First-principles data

ZrSSe/PtSe2 van der Waals bilayer in AbC BcA stacking, upper ZrSSe layer with S facing PtSe2, Se facing vacuum and Zr in between, bottom-up stacking notation, uppercase anions, strained into a commensurate 1×1 cell / rev-vdW-DF2 (remark: not checked against measurements) / change in electrostatic potential from the bottom vacuum to the top vacuum -117.2 mV / interlayer shear mode of rigid layers 12.7 1/cm / out-of-plane rigid-layer mode frequency 29.6 1/cm
AP-stacked heterobilayer of GaSe-structured AlSe over ZrS2 with the AbC AccA stacking sequence, bottom-up stacking notation, uppercase anions, strained into a commensurate 1×1 cell / optB86b-vdW (remark: not checked against measurements) / change in electrostatic potential from the bottom vacuum to the top vacuum 95.6 mV / interlayer shear mode of rigid layers 17.4 1/cm / out-of-plane rigid-layer mode frequency 36.2 1/cm
a bilayer of boron phosphide on WSSe (S-W-Se from the bottom) in AbA Cb stacking, sites lettered from the bottom, anions in capitals, strained to a common lattice / HSE06-D3(BJ) on r2SCAN+rVV10 geometries (remark: not checked against measurements) / change in electrostatic potential from the bottom vacuum to the top vacuum 885.5 mV
bilayer of GaSe-type Ga2SSe (S-Ga-Ga-Se from the bottom) on GaS midway between AbbA BaaB and AbbA CbbC stacking, bottom-up stacking notation, uppercase anions, strained into a commensurate 1×1 cell / HSE06-D3(BJ) on r2SCAN+rVV10 geometries (remark: not checked against measurements) / change in electrostatic potential from the bottom vacuum to the top vacuum 212.1 mV